First-principles data

We ran r2SCAN on K5NbO5 (space group C2/c) and found that its 3p orbital population per K atom (occupied states) is 6.0, its centroid of the occupied K 3p PDOS (E_VBM = 0) is -12.71 eV, its 4d orbital population per Nb atom (occupied states) is 2.7, its centroid of the occupied Nb 4d PDOS (E_VBM = 0) is -2.71 eV, its 2p orbital population per O atom (occupied states) is 5.1 and its centroid of the occupied O 2p PDOS (E_VBM = 0) is -1.32 eV.
We ran r2SCAN on InAu3Pd3 (space group R-3m) and found that its 4d orbital population per Pd atom (occupied states) is 9.4, its occupied Pd 4d band centre relative to EF is -2.60 eV, its 5d orbital population per Au atom (occupied states) is 9.7, its occupied Au 5d band centre relative to EF is -3.81 eV, its 5s orbital population per In atom (occupied states) is 1.3 and its occupied In 5s band centre relative to EF is -5.68 eV.
When KScI4 (space group C2/c) is calculated with r²SCAN+rVV10, the 3p orbital population per K atom (occupied states) is 6.0, the centroid of the occupied K 3p PDOS (E_VBM = 0) is -12.94 eV, the 3d orbital population per Sc atom (occupied states) is 1.6, the 5p orbital population per I atom (occupied states) is 5.4 and the centroid of the occupied I 5p PDOS (E_VBM = 0) is -1.38 eV.
When Au3AgSi (space group Amm2) is calculated with r2SCAN, the 4d orbital population per Ag atom (occupied states) is 9.9, the occupied Ag 4d band centre relative to EF is -4.45 eV, the 5d orbital population per Au atom (occupied states) is 9.7, the occupied Au 5d band centre relative to EF is -4.87 eV, the 3p orbital population per Si atom (occupied states) is 2.9 and the occupied Si 3p band centre relative to EF is -4.54 eV.
When V11Ru (space group Immm) is calculated with r2SCAN, the 3d orbital population per V atom (occupied states) is 4.0, the occupied V 3d band centre relative to EF is -1.40 eV, the 4d orbital population per Ru atom (occupied states) is 7.3 and the occupied Ru 4d band centre relative to EF is -3.11 eV.
We ran r2SCAN on Pt4Ca2LiGe3 (space group P-4m2) and found that its 5d orbital population per Pt atom (occupied states) is 9.1, its occupied Pt 5d band centre relative to EF is -3.80 eV, its 4s orbital population per Ge atom (occupied states) is 1.5, its occupied Ge 4s band centre relative to EF is -9.33 eV, its 4p orbital population per Ge atom (occupied states) is 3.2 and its occupied Ge 4p band centre relative to EF is -3.88 eV.
We ran r2SCAN on CuPd4Ni (space group P4/mmm) and found that its 3d orbital population per Ni atom (occupied states) is 8.7, its occupied Ni 3d band centre relative to EF is -2.17 eV, its 4d orbital population per Pd atom (occupied states) is 9.3, its occupied Pd 4d band centre relative to EF is -2.70 eV, its 3d orbital population per Cu atom (occupied states) is 9.8 and its occupied Cu 3d band centre relative to EF is -2.12 eV.
We ran r²SCAN+rVV10 on Fr6I5Br (space group C2/m) and found that its 5p orbital population per I atom (occupied states) is 5.7, its centroid of the occupied I 5p PDOS (E_VBM = 0) is -0.28 eV, its 4p orbital population per Br atom (occupied states) is 5.8 and its centroid of the occupied Br 4p PDOS (E_VBM = 0) is -0.73 eV.
We ran r2SCAN on Sc4InC2Bi (space group P-6m2) and found that its 3d orbital population per Sc atom (occupied states) is 1.7, its 5s orbital population per In atom (occupied states) is 1.3, its occupied In 5s band centre relative to EF is -4.96 eV, its 5p orbital population per In atom (occupied states) is 2.3, its occupied In 5p band centre relative to EF is -1.89 eV and its 2p orbital population per C atom (occupied states) is 3.5.
We ran r2SCAN on Ca2RhIrSi2 (space group Ibam) and found that its 4d orbital population per Rh atom (occupied states) is 8.5, its occupied Rh 4d band centre relative to EF is -3.35 eV, its 5d orbital population per Ir atom (occupied states) is 8.2, its occupied Ir 5d band centre relative to EF is -3.73 eV, its 3p orbital population per Si atom (occupied states) is 3.3 and its occupied Si 3p band centre relative to EF is -3.52 eV.
We ran r2SCAN on SnPtTe (space group P2_13) and found that its 5s orbital population per Te atom (occupied states) is 1.8, its centroid of the occupied Te 5s PDOS (E_VBM = 0) is -11.79 eV, its 5p orbital population per Te atom (occupied states) is 4.2 and its centroid of the occupied Te 5p PDOS (E_VBM = 0) is -3.49 eV.
When YCoSn3 (space group Cmmm) is calculated with r2SCAN, the 5p orbital population per Sn atom (occupied states) is 2.8 and the occupied Sn 5p band centre relative to EF is -3.16 eV.
We ran r2SCAN on Pd2Ni2Ti2HfAs4 (space group Pm) and found that its 4d orbital population per Pd atom (occupied states) is 9.1, its occupied Pd 4d band centre relative to EF is -4.17 eV, its 4s orbital population per As atom (occupied states) is 1.6, its occupied As 4s band centre relative to EF is -12.26 eV, its 4p orbital population per As atom (occupied states) is 3.8 and its occupied As 4p band centre relative to EF is -4.41 eV.
When K2CdMnBr6 (space group P21/c) is calculated with r²SCAN+U+rVV10, the 4p orbital population per Br atom (occupied states) is 5.7 and the centroid of the occupied Br 4p PDOS (E_VBM = 0) is -1.65 eV.
We ran r2SCAN on CaCuZn (space group Imm2) and found that its 3d orbital population per Cu atom (occupied states) is 9.9, its occupied Cu 3d band centre relative to EF is -2.97 eV, its 3d orbital population per Zn atom (occupied states) is 10 and its occupied Zn 3d band centre relative to EF is -7.38 eV.
We ran r2SCAN on LaSc2MgCu4 (space group R-3m) and found that its 3d orbital population per Cu atom (occupied states) is 9.7 and its occupied Cu 3d band centre relative to EF is -3.25 eV.